Simulation summary

transition-state theory on rev-vdW-DF2//r2SCAN+rVV10 run on bare Ru(0001), MoO2Cl2 adsorbed on a full inhibitor layer of aniline (bound by aniline → C6H6N* + ½ H2; 1.9 per nm²), 1.57 nm² cell (remark: not checked against measurements; with estimated vibrations) finished: Arrhenius Ea for molecular desorption at 400 °C = 2.60 eV, log10(k_des/s⁻¹) for molecular desorption at 250 °C = -7.6, log10(k_des/s⁻¹) for molecular desorption at 400 °C = -2.0, log10(k_des/s⁻¹) for molecular desorption at 550 °C = 1.5
transition-state theory on ωB97M-V//r2SCAN+rVV10 run on amorphous SiO2 film surface with an areal OH density of 4.1/nm², tetrakis(dimethylamido)zirconium adsorbed, A = 1.45 nm² per cell (remark: not checked against measurements; one patch of a glass that a learned potential made; the slab has a lower form) finished: Arrhenius Ea for molecular desorption at 250 °C = 1.20 eV, log10(k_des/s⁻¹) for molecular desorption at 150 °C = 6.9, log10(k_des/s⁻¹) for molecular desorption at 250 °C = 9.6, log10(k_des/s⁻¹) for molecular desorption at 350 °C = 11.4, log10(k_des/s⁻¹) for molecular desorption at 450 °C = 12.8
transition-state theory on ωB97M-V//r2SCAN+rVV10 run on amorphous Si3N4 with 4.3×10¹⁴ cm⁻² NH2 and 4.3×10¹⁴ cm⁻² NH, dicarbonyl(methylcyclopentadienyl)(nitrosyl)molybdenum adsorbed on a full inhibitor layer of acetic acid (bound by AcOH + NH2* → C2H3O2* + NH3; 4.3 per nm²), less one molecule per cell,, A = 1.16 nm² per cell (remark: not checked against measurements; one patch of a glass that a learned potential made; the slab has a lower form; with estimated vibrations) finished: Arrhenius Ea for molecular desorption at 250 °C = 0.86 eV, log10(k_des/s⁻¹) for molecular desorption at 150 °C = 7.7, log10(k_des/s⁻¹) for molecular desorption at 250 °C = 9.6, log10(k_des/s⁻¹) for molecular desorption at 350 °C = 10.9
transition-state theory on r2SCAN+rVV10 run on amorphous Al2O3 film surface with an areal OH density of 7.2/nm², MoCl5 adsorbed on a full inhibitor layer of acetic acid (bound by AcOH + OH* → C2H3O2* + H2O; 5.4 per nm²), less one molecule per cell,, A = 1.11 nm² per cell (remark: not checked against measurements; one patch of a glass that a learned potential made; the reference layer relaxed to a lower form; the slab has a lower form; with estimated vibrations) finished: Arrhenius Ea for molecular desorption at 400 °C = 1.16 eV, log10(ν_des / s⁻¹) for desorption of the intact molecule at 400 °C = 19.4, log10(k_des/s⁻¹) for molecular desorption at 250 °C = 8.2, log10(k_des/s⁻¹) for molecular desorption at 400 °C = 10.7, log10(k_des/s⁻¹) for molecular desorption at 550 °C = 12.3
transition-state theory on optB88-vdW//r2SCAN+rVV10 run on bare W(110), tetrakis(dimethylamido)hafnium adsorbed on a full inhibitor layer of HCOOH (bound by HCOOH → CHO2* + ½ H2; 7.4 per nm²), less one molecule per cell,, 1.48 nm² cell (remark: not checked against measurements; a better pose may have been missed; with estimated vibrations) finished: Arrhenius Ea for molecular desorption at 250 °C = 0.94 eV, log10(k_des/s⁻¹) for molecular desorption at 150 °C = 7.9, log10(k_des/s⁻¹) for molecular desorption at 250 °C = 10.0, log10(k_des/s⁻¹) for molecular desorption at 350 °C = 11.5
transition-state theory on optB88-vdW//r2SCAN+rVV10 run on bare C54-TiSi2(001), tricarbonyl(trimethylenemethane)ruthenium adsorbed on a full inhibitor layer of aniline (bound by aniline → C6H6N* + H*; 4.5 per nm²), less one molecule per cell,, 1.57 nm² cell (remark: not checked against measurements; the slab has a lower form; with estimated vibrations) finished: Arrhenius Ea for molecular desorption at 250 °C = 0.71 eV, log10(k_des/s⁻¹) for molecular desorption at 150 °C = 9.0, log10(k_des/s⁻¹) for molecular desorption at 250 °C = 10.7, log10(k_des/s⁻¹) for molecular desorption at 350 °C = 11.8
transition-state theory on r2SCAN+rVV10 run on clean (100)-oriented TiN surface, MoCl5 adsorbed on a full inhibitor layer of ethanol (bound by EtOH → C2H5O* + ½ H2; 6.7 per nm²), less one molecule per cell,, A = 1.78 nm² per cell (remark: not checked against measurements; with estimated vibrations) finished: Arrhenius Ea for molecular desorption at 400 °C = 3.02 eV, log10(ν_des / s⁻¹) for desorption of the intact molecule at 400 °C = 19.3, log10(k_des/s⁻¹) for molecular desorption at 250 °C = -9.8, log10(k_des/s⁻¹) for molecular desorption at 400 °C = -3.3, log10(k_des/s⁻¹) for molecular desorption at 550 °C = 0.8
transition-state theory on ωB97M-V//r2SCAN+rVV10 run on amorphous HfO2 film surface with an areal OH density of 6.7/nm², tetrakis(dimethylamido)hafnium adsorbed on a full inhibitor layer of trichloro(propyl)silane (bound by Si(nPr)Cl3 + H* → SiC3H7Cl2* + HCl; 2.5 per nm²), A = 1.19 nm² per cell (remark: not checked against measurements; one patch of a glass that a learned potential made; with estimated vibrations) finished: Arrhenius Ea for molecular desorption at 250 °C = 0.95 eV, log10(k_des/s⁻¹) for molecular desorption at 150 °C = 7.8, log10(k_des/s⁻¹) for molecular desorption at 250 °C = 9.9, log10(k_des/s⁻¹) for molecular desorption at 350 °C = 11.4